DFT results

We ran DFT (r2SCAN) on Sr2ZnSbO6 (Fm-3m) and found that its net moment is 0.10 μB per atom.
When Ti₆CsGe₆Te₆ (Fmmm) is calculated with DFT (r2SCAN), the net moment is 0.00 μB per atom.
We ran r2SCAN+rVV10 on SnGeTeSe (R3m) and found that its net moment is 0.00 μB per atom.
When PbBaCs₂Cl₆ (P2₁/c) is calculated with r2SCAN+rVV10, the net moment is 0.00 μB per atom.
We ran DFT (r2SCAN) on Li5Al4 (P-3m1) and found that its net moment is 0.00 μB per atom.
We ran DFT (r2SCAN) on TaScSrBaO₆ (F-43m) and found that its net moment is 0.00 μB per atom.
We ran hybrid DFT (HSE06) on LaBa₂As₂Br (P-3m1) and found that its net moment is 0.00 μB per atom.
We ran DFT (r2SCAN) on Ta₂TiCa₂N₅ (R3m) and found that its net moment is 0.00 μB per atom.
When CrO₂ (chromium dioxide) (I4/m) is calculated with r2SCAN+rVV10, the net moment is 0.67 μB per atom. Measurements on CrO2 (rutile, P42/mnm) find a saturation moment per atom of 0.67 μB (0 K).
We ran DFT (r2SCAN) on VAg₃Se₄ (P-43m) and found that its net moment is 0.00 μB per atom.
We ran DFT (r2SCAN) on WTaNaKO₆ (R-3m) and found that its net moment is 0.00 μB per atom.
We ran vdW-DF3-opt2 on LiBeN (P4/nmm) and found that its net moment is 0.00 μB per atom.
When BeP2 (C2/c) is calculated with hybrid DFT (HSE06), the net moment is 0.00 μB per atom.
We ran r2SCAN+rVV10 on Ge2SbTe2 (R3m) and found that its net moment is 0.00 μB per atom.
When KFeSe₂O₆ (P-3m1) is calculated with r2SCAN+U, the net moment is 0.00 μB per atom.
When GaInPt (F-43m) is calculated with DFT (r2SCAN), the net moment is 0.00 μB per atom.